Calculated properties

We ran r2SCAN ΔSCF on Hf substituting for La adjacent to a La-site vacancy in A-type lanthana (charge -2, on the O site with 4 La at 2.37 to 2.45 Å, atom: Hf with 6 O at 2.05 to 2.26 Å, part of the defect) (remark: such values missed their lab check, which had only other elements; the frozen core may make Hf's shifts 10 to 20% too large) and found that its core-level Hf 4f binding-energy shift (relative to Hf on La's site at charge +1) is -0.44 eV, its initial-state part of the Hf 4f shift (relative to Hf on La's site at charge +1) is -0.45 eV and its final-state (screening) part of the Hf 4f shift (relative to Hf on La's site at charge +1) is 0.01 eV.

When the reaction CH3CH2I* → CH3CHI* + H* on Rh(111) precovered with 2.5 Me-amd per nm² (1.57 nm² cell, Me-amd: N,N'-dimethylacetamidinate) is calculated with harmonic transition-state theory on RPBE//rev-vdW-DF2 (remark: the barrier may be too high, as the path starts above the reactants' lowest state; any barrier to entering the layer is left out), the log10 of the reaction probability per collision from the gas (300 °C, if the layer doesn't block it) is -24.2.

When the reaction N2* → 2 N* on Al-terminated D023-ZrAl3(110) is calculated with harmonic transition-state theory on rev-vdW-DF2 (remark: this method missed its lab check on barriers), the log10 of the forward rate constant in s⁻¹ (200 °C) is 10.2, the log10 of the forward rate constant in s⁻¹ (300 °C) is 10.7, the log10 of the forward rate constant in s⁻¹ (400 °C) is 11.1, the log10 of the backward rate constant in s⁻¹ (300 °C, per site at unit coverages) is -8.0 and the log10 of the reaction probability per collision from the gas (300 °C) is -0.1.

We ran harmonic transition-state theory on optB88-vdW//rev-vdW-DF2 on H2O* + I* → HI* + OH* on Pt(111) (remark: the same calculation in rev-vdW-DF2 missed its lab check on barriers; probably too high; no saddle, and the path may rise further) and found that its log10 of the forward rate constant in s⁻¹ (200 °C, per site at unit coverages) is -8.7, its log10 of the forward rate constant in s⁻¹ (300 °C, per site at unit coverages) is -4.9 and its log10 of the forward rate constant in s⁻¹ (400 °C, per site at unit coverages) is -2.3.